formula; symmetry; case; theory; remark; migration volume [Å³]; Vineyard attempt frequency [THz]; magnitude of the saddle's imaginary frequency [THz]
Al2Y; Fd-3m, #227; Y self-interstitial; DFT (r2SCAN); "not checked against measurements; its lowest form is Y on Al's site plus Al interstitial; a lower path may exist"; -7.2; 9.1; 2.0